First-principles data

Crystal & Symmetry & System & Theory & Remark & Result & expt. \\
\hline
LaCuTe$_{2}$ & Pnma, No. 62 & - & r2SCAN+rVV10 & - & density 6.08 g/cm³; energy above competing phases 123 meV/atom; cohesive energy 4.45 eV/atom & - \\
Nb$_{2}$TeBr$_{3}$ & P-1, No. 2 & - & r2SCAN+D4 & - & formation energy -0.94 eV/atom & - \\
Zn$_{15}$SiSe$_{6}$S$_{10}$ & R3m, No. 160 & - & r2SCAN+rVV10 & - & density 4.51 g/cm³; energy above competing phases 81 meV/atom; cohesive energy 3.22 eV/atom & - \\
MnP-type NiSi & Pnma, No. 62 & - & revTPSS & - & formation energy -0.58 eV/atom & formation enthalpy = -20.5 kcal/mol (298 K) \\
Ba$_{2}$AcZr$_{3}$AsO$_{8}$ & P4mm, No. 99 & hydrogen interstitial & r2SCAN, against HSE06's band edges & - & defect's donor level, below the conduction-band bottom 0.25 eV; defect's deepest level, from the nearer band edge 0.25 eV; defect's acceptor level, above the valence-band top 1.35 eV; formation energy of interstitial H⁺ at the valence-band top -0.24 eV & - \\
Zr$_{2}$Ru$_{5}$Ga$_{2}$ (010) surface & Cmcm, No. 63 & - & r2SCAN meta-GGA & - & surface energy 1.96 J/m2 & - \\
TiTaMo & P3m1, No. 156 & - & r2SCAN meta-GGA & - & density 10.75 g/cm³; energy above competing phases 40 meV/atom; cohesive energy 6.18 eV/atom; states at Fermi level 1.02 per eV per atom & - \\
ordered Zn$_{2}$In$_{0.5}$Al$_{0.5}$AsSe$_{2}$ & C2, No. 5 & - & G0W0 with spin-orbit coupling & - & theoretical band gap 2.12 eV & - \\
YAgO$_{2}$ & I4$_{1}$/amd, No. 141 & - & r2SCAN meta-GGA & - & magnetic moment 0.00 μB/atom & - \\
Pt12Ge5 & I4/m & (112) surface & r2SCAN meta-GGA & - & surface energy 1.26 J/m2 & - \\
MgTe & F-43m, No. 216 & - & r2SCAN meta-GGA & - & magnetic moment 0.00 μB/atom & - \\
Mg$_{12}$Sb$_{3}$AsN$_{4}$ & P4/mmm, No. 123 & - & a search for surface states (r2SCAN+rVV10) & may differ on a face or cut of like energy & theoretical part of the gap that surface states fill 0.35 eV; theoretical reach of filled surface states into the gap 0.14 eV; theoretical reach of empty surface states into the gap 0.20 eV & - \\